Compound	Symmetry	System	Functional	Remark	Result
Si₃H₈ on Si-terminated TaSi₂(101̄2) with 7.9 preadsorbed CH₃O per nm²	-	slab area 1.53 × 10⁻¹⁴ cm² per cell	rev-vdW-DF2	the layer has a lower arrangement that the search missed; the search may have missed a lower arrangement of the layer; may include a further rebuilding of the surface; a rough estimate, and no saddle; the path's top lies elsewhere	energy required to push the molecule through the adsorbed layer, relative to the gas 2.13 eV
amorphous In-Zn oxide (In:Zn = 1:5)	-	Zn atom (neighbours O at 1.91, 1.95 and 1.99 Å; H at 1.71 Å; nearest metal Zn at 2.82 Å; 1.71 Å from the defect) at an O vacancy holding two H (charge 0; as two H on metals; the missing O was bonded to 4 Zn; nearest metals Zn at 1.7 Å, Zn at 2.0 Å, Zn at 2.1 Å, Zn at 2.6 Å and In at 3.1 Å)	DFT-r2SCAN	such values missed their lab check; a learned potential made the glass	⁶⁷Zn NQCC (C_Q) 19.6 MHz; η (EFG) 0.60
the gas-phase ligand exchange GeCl4 + GeH4 → GeHCl3 + GeH3Cl	-	-	transition-state theory with Eckart tunneling on CCSD(T)//ωB97X-D3(BJ)	not checked against measurements; its basis overbinds saddles with such heavy atoms, so the barrier is probably too low	log₁₀ of the rate coefficient in cm³ molecule⁻¹ s⁻¹ at 100 °C in the high-pressure limit -39.8; log₁₀ of the rate coefficient in cm³ molecule⁻¹ s⁻¹ at 200 °C in the high-pressure limit -34.1; log₁₀ of the rate coefficient in cm³ molecule⁻¹ s⁻¹ at 300 °C in the high-pressure limit -30.4; log₁₀ of the rate coefficient in cm³ molecule⁻¹ s⁻¹ at 400 °C in the high-pressure limit -27.7
gallium zinc oxide (amorphous, 5 Ga per 1 Zn)	-	Ga atom (bonded to 4 O; 2.53 Å from the defect) at interstitial H (charge +1; as a hydroxyl; nearest metals Ga at 2.5 Å, Ga at 2.6 Å, Ga at 2.6 Å, Ga at 2.7 Å and Ga at 3.3 Å)	HSE06 on r2SCAN geometries	such values missed their lab check; a learned potential made the glass; includes a lasting rearrangement of the glass	quadrupole interaction constant C_Q of the ⁷¹Ga nucleus 30.4 MHz
clean Ir(111)	-	ordered monolayer of the amine C18H39N (R-NH2 → RNH2*, R = octadecyl)	r2SCAN+rVV10 on rev-vdW-DF2 geometries	this kind of calculation missed its lab check	coverage Γ of lowest E per molecule (tested at 3.93, 4.49 and 5.24) 3.93 molecules/nm²
monoclinic ZrO₂	P2₁/c, #14	O interstitial adjacent to Ti on the Zr site, charge +2, atom: Ti with 8 O at 1.92 to 2.24 Å, part of the defect	r2SCAN ΔSCF	such values missed their lab check, which had only other elements	Ti 2p XPS chemical shift vs. Ti on the Zr site (q = 0) 0.56 eV; initial-state contribution to the Ti 2p core-level shift relative to substitutional Ti on the Zr site in charge state 0 0.65 eV; core-hole screening contribution to the Ti 2p binding-energy shift with respect to substitutional Ti_Zr with charge 0 -0.09 eV
CH₃CH(CH₃)NH₂* → CH₃CH(CH₃)NH* + H* on the Ni/Si-terminated NiSi(010) surface (lattice parameters b < a < c)	-	-	harmonic transition-state theory on RPBE//rev-vdW-DF2	-	log10 of the rate constant of the forward reaction in s⁻¹ at 200 °C 7.1; log10 of the rate constant of the forward reaction in s⁻¹ at 300 °C 8.1; log10 of the rate constant of the forward reaction in s⁻¹ at 400 °C 8.8; log10 of the reverse reaction rate per site in s⁻¹ at unit coverages and 300 °C 6.2; log10 of the reactive sticking coefficient at 300 °C -3.9
gas-phase abstraction Sc(Me-amd)Cp2 + H → Sc(CH3NC(CH2)NCH3)Cp2 + H2	-	Me-amd: N,N'-dimethylacetamidinate	ωB97M-V//ωB97X-D3(BJ)	this method missed its lab check on activation energies	doublet TS enthalpy relative to isolated reactants (T = 298 K) 31.1 kJ mol⁻¹